Q: What does DFT-PBEsol give for Ga5ScN6 in Cm, #8 (on the lattice of Ga5AlN6)?
A: The calculated Eg^dir is 2.471 eV.